orthorhombic Pd2NiAg2Cu7 (Pmm2) was studied in EAM (force field) (remark: without LO-TO splitting), where its highest zone-center phonon equals 239 cm⁻¹.
Within r2SCAN+D3(BJ)-ATM, K3TaO8 (I-42m) (+1.5% biaxial strain in the (001) plane, other dimensions held) is found to have a lowest optical phonon at the zone centre (negative if imaginary) of 42.63 cm⁻¹, a mean electronic relative permittivity of 2.587, a long-wavelength refractive index (mean over directions) of 1.609 and a birefringence (extraordinary less ordinary index) of 0.019.
trigonal Sn4Ge2SeTe5 (P3m1) was studied in PBE, where its formation energy equals -0.23 eV per atom.
rhombohedral Sc2InAlO6 (R3) was studied in RPBE, where its volume equals 11.7 Å³ per atom.
In experiments on InN (P63mc), the bulk modulus is 125 GPa (wurtzite, X-ray diffraction). Within PBE, InN is found to have a bulk modulus of 121 GPa.
Within r2SCAN, trigonal TaWN2 (P3m1) ([0001] axis strained uniaxially by +1%) is found to have a volume of 12.5 Å³ per atom.
trigonal TaNb4CrN6 (P3m1) was studied in PBEsol, where its volume equals 10.2 Å³ per atom.
Experiment gives Al2O3(H2O)3 (gibbsite/bayerite, P21/c) a formation enthalpy of -2586.7 kJ/mol (298.15 K). Within PBE+D3(BJ), orthorhombic H3AlO3 (P212121) is found to have a formation energy of -1.79 eV per atom.
Within PBEsol, monoclinic Pt4SiGe3 (Pm) (ε_biax = -0.5% in the (100) plane) is found to have a density of states within about 0.2 eV of the Fermi level of 0.237 states/eV per atom, an energy relative to the unstrained cell of 0.566 meV/atom and a mean in-plane stress, positive in tension of -1.105 GPa.
trigonal LaGdO3 (P3m1) (ε_biax = +1% in the (0001) plane) was studied in MACE-MPA-0 (machine-learned potential), where its volume equals 15.7 Å³ per atom.
Pd6Ge2Si (P-6) (-2.4% biaxial strain in the (0001) plane) was studied in r2SCAN, where its strain normal to the (0001) plane equals 3.870 %.
Within PBEsol, cubic Ba2CaTeO6 (Fm-3m) (at 12 gigapascals) (remark: doubtful) is found to have a hole mass (harmonic mean over directions) of 1.341 m_e.
Within r2SCAN, rhombohedral MgAl2ZrO6 (R32) is found to have a formation energy of -3.24 eV per atom.
Ni6In2BiSb (Pmm2) (+1% biaxial strain in the (100) plane) was studied in PET-OMat-S (machine-learned potential), where its energy relative to the unstrained cell equals 1.636 meV/atom and its mean in-plane stress, positive in tension equals 1.561 GPa.
Pb2HfTiO6 (Fm-3m) was studied in r2SCANh, where its theoretical band gap equals 3.62 eV.
monoclinic PbZnS2 (Cm) was studied in LDA (remark: doubtful), where its electron effective mass equals 0.19 electron masses.
A nanosheet of Si3H (-1% in-plane biaxial strain) was studied in LDA, where its theoretical band gap equals 0.74 eV.
Within PBEsol, WN (P63mc) is found to have an elastic constant C13 of 258.3 GPa, an elastic constant C33 of 694.1 GPa, an elastic constant C44 of 59.63 GPa, a Poisson's ratio (Hill average) of 0.392, a longitudinal speed of sound in a polycrystal of 5.443 km/s and a transverse speed of sound in a polycrystal of 2.296 km/s.
Within PBE+D3(BJ), hexagonal Na6AsBi (P-6m2) (remark: doubtful) is found to have an elastic constant C44 of 8.69 GPa, a Poisson's ratio (Hill average) of 0.268, a longitudinal speed of sound in a polycrystal of 3.392 km/s, a transverse speed of sound in a polycrystal of 1.911 km/s and an elastic Debye temperature of 211.3 K.
Within LDA, orthorhombic MgZn3O4 (Amm2) ([001] axis strained uniaxially by +0.75%) is found to have an energy relative to the unstrained cell of 0.236 meV/atom and a uniaxial stress, positive in tension of 0.830 GPa.
Within PBE0@PBE, rhombohedral Li2TaNbO6 (R3) (ε_biax = +1.2% in the (0001) plane) is found to have a theoretical smallest direct gap of 6.734 eV.
When Cd (P63/mmc) is measured, the Poisson's ratio is 0.3 (293 K, isotropic solid), the longitudinal speed of sound is 2.8 km/s and the transverse speed of sound is 1.5 km/s (293 K, isotropic solid). Within optB88-vdW, rhombohedral Cd (R-3m) is found to have an elastic constant C13 of 48.96 GPa, an elastic constant C33 of 85.42 GPa, an elastic constant C44 of 17.28 GPa, a Poisson's ratio (Hill average) of 0.413, a longitudinal speed of sound in a polycrystal of 2.678 km/s and a transverse speed of sound in a polycrystal of 1.030 km/s.
Within HSE06, Zn2Al2O5 (P63/mmc) (at 4 GPa) is found to have a theoretical smallest direct gap of 3.971 eV.
Within PBE+D3(BJ), CdI2-type MgBr2 (P-3m1) (remark: without LO-TO splitting) is found to have a highest zone-center phonon of 304 cm⁻¹.